| Crystal | Symmetry | Case | Functional | Remark | Ionization energy [eV] |
|---|---|---|---|---|---|
| Ba$_{3}$Sb$_{2}$O$_{6}$ | No. 2 | (001) slab, Ba termination above Sb, from the bulk band edges | DFT-r2SCAN | - | 3.9 |
| La$_{3}$Gd$_{5}$O$_{12}$ | No. 24 | (101) slab, O termination above GdO, La$_{2}$O$_{2}$, GdO, O and GdO, from the bulk band edges | DFT-r2SCAN | - | 4.5 |
| CsUVO$_{6}$ | No. 14 | (100) slab, Cs termination above O, from the bulk band edges | DFT-r2SCAN | - | 4.8 |
| AgMgGaSe$_{3}$ | No. 8 | (010) slab, AgMgGaSe$_{3}$ termination above AgMgGaSe$_{3}$, from the bulk band edges | DFT-HSE06 | - | 5.7 |
| Sr$_{2}$VN$_{3}$ | No. 15 | (001) slab, N termination above Sr, from the bulk band edges | DFT-HSE06 | - | 4.5 |
| NaH$_{2}$AsO$_{4}$·H$_{2}$O | No. 11 | (101) slab, a half-occupied layer of H termination above 2 O, from the bulk band edges | DFT-HSE06 | - | 8.4 |
| Sb$_{2}$S$_{6}$O$_{21}$ | No. 2 | (011) slab, 2 O termination above O, from the bulk band edges | DFT-HSE06 | - | 9.5 |
| Ba$_{6}$Si$_{2}$O | No. 14 | (001) slab, a half-occupied layer of O termination above 2 Ba, from the bulk band edges | DFT-r2SCAN | - | 2.1 |
| CdZnTeSe | Cc | (001) surface, ending in Cd (out of CdZn) over TeSe, from the bulk band edges | r2SCAN+rVV10 | - | 5.3 |
| La$_{4}$Cu$_{3}$MoO$_{12}$ | No. 11 | (011) slab, O termination above 2 O and La$_{2}$MoO, from the bulk band edges | DFT-r2SCAN | - | 5.8 |
| Ca$_{5}$Si$_{2}$N$_{6}$ | No. 12 | (001) slab, a half-occupied layer of Ca termination above Si, from the bulk band edges | DFT-HSE06 | The ionisation energy lies outside the usual range, so it may be wrong | 1.9 |
| nordenskiöldine (CaSn(BO$_{3}$)$_{2}$) | - | (10-14) slab, O termination above O and B, from the bulk band edges | DFT-HSE06 | - | 8.3 |